the aqueous reaction H3PO4 + Te(GeH3)(GeH2OH) → P(O)(OH)2(OGeH2OH) + TeH(GeH3), undissociated molecules at 1 mol/L in pure water, no explicit solvent
functional: PBE0-D3(BJ)/SMD//B3LYP-D4
remark: checked against only a few measurements
reaction Gibbs energy ΔrG at 25 °C: 21.9 kJ mol⁻¹

the aqueous reaction H3PO4 + GaCl2(AsH2)(H2O) → P(O)(OH)2(OGaCl2(H2O)) + AsH3, undissociated molecules at 1 mol/L in pure water, no explicit solvent
functional: DLPNO-CCSD(T)/CBS//B3LYP-D4 plus ωB97M-V/SMD solvation
remark: checked against only a few measurements
reaction Gibbs energy ΔrG at 25 °C: -23.7 kJ mol⁻¹

solution reaction HF + Ti(OH)3(OTiF(OH)2) → TiF2(OH)2 + Ti(OH)4 (solvent: water), un-ionized molecules at 1 M in pure water, without explicit solvation
functional: ωB97M-V/C-PCM//B3LYP-D4
remark: checked against only a few measurements
reaction Gibbs energy ΔrG at 25 °C: -32.1 kJ mol⁻¹

aqueous reaction HF + H16GeSi9 (SMILES [SiH2]1[SiH]2[SiH2][SiH]3[SiH2][SiH]1[SiH2][SiH]([SiH2]2)[GeH2]3) → H17FGeSi9 (SMILES [F][GeH2][SiH]1[SiH2][SiH]2[SiH2][SiH2][SiH2][SiH]([SiH2]2)[SiH2]1), un-ionized molecules at 1 M in pure water, without explicit solvation
functional: ωB97M-V/SMD//B3LYP-D4
remark: checked against only a few measurements; the continuum hydrates HF too weakly
reaction Gibbs energy ΔrG at 25 °C: 11.3 kJ mol⁻¹
ΔE_elec of reaction: -19.0 kJ mol⁻¹

HF + Al(OH)2(NHAl(OH)2(H2O))(H2O) = Al(OH)2(NH2)(H2O) + AlF(OH)2(H2O) (aqueous, left to right), un-ionized molecules at 1 M in pure water, without explicit solvation
functional: LC-ωPBE-D3(BJ)/SMD//B3LYP-D4
remark: checked against only a few measurements; the continuum hydrates HF too weakly
reaction Gibbs energy ΔrG at 25 °C: -86.6 kJ mol⁻¹

formation of SiCl(CH3)(OSiH3)2 and SiH3(OH) from Si(CH3)(OSiH3)3 and HCl in aqueous solution, un-ionized molecules at 1 M in pure water, without explicit solvation
functional: ωB97M-V/SMD//B3LYP-D4
remark: checked against only a few measurements
reaction Gibbs energy ΔrG at 25 °C: 8.7 kJ mol⁻¹
ΔE_elec of reaction: 12.7 kJ mol⁻¹

aqueous-phase reaction with reactants H3PO4 + Si(OH)3(OAl(OH)2(H2O)) and products P(O)(OH)2(OAl(OH)2(H2O)) + Si(OH)4, un-ionized molecules at 1 M in pure water, without explicit solvation
functional: PBE0-D3(BJ)/SMD//B3LYP-D4
remark: checked against only a few measurements
reaction Gibbs energy ΔrG at 25 °C: -22.6 kJ mol⁻¹

the aqueous reaction CH3C(O)OOH + SiHF2(GeH3) → CH3COOH + SiHF2(OGeH3), undissociated molecules at 1 mol/L in pure water, no explicit solvent
functional: r2SCAN-D4/SMD//B3LYP-D4
remark: checked against only a few measurements
reaction Gibbs energy ΔrG at 25 °C: -465.4 kJ mol⁻¹

formation of GeF(OH)3 and SnH4 from HF and Ge(OH)3(SnH3) in aqueous solution, un-ionized molecules at 1 M in pure water, without explicit solvation
functional: PBE0-D3(BJ)/SMD//B3LYP-D4
remark: checked against only a few measurements; the continuum hydrates HF too weakly
reaction Gibbs energy ΔrG at 25 °C: -7.8 kJ mol⁻¹

formation of SiF(OH)(SiH3)2 and H2 from HF and SiH(OH)(SiH3)2 in aqueous solution, un-ionized molecules at 1 M in pure water, without explicit solvation
functional: DLPNO-CCSD(T)/CBS//B3LYP-D4 plus ωB97M-V/SMD solvation
remark: checked against only a few measurements; the continuum hydrates HF too weakly
reaction Gibbs energy ΔrG at 25 °C: -104.6 kJ mol⁻¹

solution reaction NH2OH + Si(OH)3(N(SiH3)2) → Si(OH)3(ONH2) + SiH3(NHSiH3) (solvent: water), un-ionized molecules at 1 M in pure water, without explicit solvation
functional: PBE0-D3(BJ)/SMD//B3LYP-D4
remark: checked against only a few measurements
reaction Gibbs energy ΔrG at 25 °C: -21.7 kJ mol⁻¹

formation of SiH3(NH2) and Si(OH)(NH2)(SiH3)2 from Si(NH2)(SiH3)2(NHSiH3) and H2O in aqueous solution, un-ionized molecules at 1 M in pure water, without explicit solvation
functional: ωB97M-V/SMD//B3LYP-D4
remark: checked against only a few measurements
reaction Gibbs energy ΔrG at 25 °C: -35.7 kJ mol⁻¹
ΔE_elec of reaction: -18.9 kJ mol⁻¹